Compound & System & Theory & Remark & Optical (vertical) defect level for charge 0 → +1, referenced to the valence band edge of Si$_{0.75}$Ge$_{0.25}$ [eV] & E$_{relax}$ after vertical transition (0 → +1) [eV] & Offset ΔQ of the potential energy minima in the configuration coordinate diagram, +1/0 [amu^½ Å] \\
\hline
S on Si's site near the interface of pseudomorphic Si0.75Ge0.25 on Si(001) & depth 2.1 Å in Si (interface 1), site coordinated by 4 Si & HSE06 & one site in one model; this method missed its lab check & 0.66 & 0.03 & 0.8 \\